Computed values

1. NbTaW2Si2 (space group Fmm2): HSE12s average DOS within approximately ±0.2 eV of the Fermi level 0.564 states/eV per atom
2. Fe<sub>7</sub>Ga (space group I4/mmm), ε<sub>biax</sub> = +1.5% in the (110) plane: r2SCAN magnetic moment per atom 2.25 μB/atom
3. AgInRuH<sub>6</sub> (space group P312): r2SCAN crystallographic density D<sub>x</sub> 6.054 g/cc, average nearest-neighbor distance ⟨d<sub>NN</sub>⟩ 1.789 angstrom, cell parameter a 4.683 angstrom, lattice parameter c 4.764 angstrom, average nearest-neighbor distance at the 6-coordinate Ag site 2.034 angstrom
4. zinc tantalate (space group Imm2): MACE-MPA-0 (machine-learned potential) incompressibility 171 GPa
5. PtZnGe<sub>4</sub>N<sub>4</sub> (space group P4<sub>2</sub>/mcm): r2SCAN (remark: without LO-TO splitting) highest-frequency Γ mode without LO–TO splitting 1152 cm⁻¹
6. SrPtF (space group R-3m): PBEsol E<sub>form</sub> -2.21 eV atom⁻¹
7. CrRh2 (space group Immm), on the lattice of MoRh2: PBEsol (remark: without LO-TO splitting) highest-frequency Γ mode without LO–TO splitting 190 cm⁻¹
8. Ba3SSe2 (space group Immm): PBEsol (remark: without LO-TO splitting) highest-frequency Γ mode without LO–TO splitting 177 cm⁻¹
9. MgCd2Zn2Te5 (space group I-4m2): PBEsol effective mass of electrons 0.09 m_e
10. rhombohedral β-CuCNS: r2SCAN E<sub>form</sub> 0.08 eV atom⁻¹
11. Sr<sub>2</sub>Lu<sub>2</sub>AgAuS<sub>6</sub> (space group Amm2): r²SCAN+D4 effective mass of electrons 0.70 m_e
12. Sr<sub>5</sub>ZnO<sub>6</sub> (space group C2/m): HSE06 calculated smallest valence-to-conduction band gap at the same k-point 4.243 eV
13. LiBa<sub>2</sub>CuO<sub>4</sub> (space group P4/mmm): HSE06 cell volume per atom 15.1 A^3/atom
14. BaSrZnN2 (space group I4mm): PET-OMat-S (machine-learned potential) cell volume per atom 21.5 A^3/atom
15. ordered Mg<sub>0.5</sub>Cd<sub>0.25</sub>Zn<sub>0.25</sub>Se<sub>0.75</sub>S<sub>0.25</sub> (space group Amm2): OFR2 cell volume per atom 24.6 A^3/atom
16. Nb<sub>5</sub>In (space group P4/mmm), ε<sub>biax</sub> = +2.4% in the (001) plane: LDA average DOS within approximately ±0.2 eV of the Fermi level 0.778 states/eV per atom